With r2SCAN+rVV10, we obtain for monolayer arsenene on Au(111) an unrelaxed work of separation W$_{sep}$ of 0.913 J m⁻², an interfacial separation d$_{int}$ of 2.536 angstrom, a work function Φ of the contact of 5.164 eV and a sheet-induced vacuum level shift of -0.794 eV.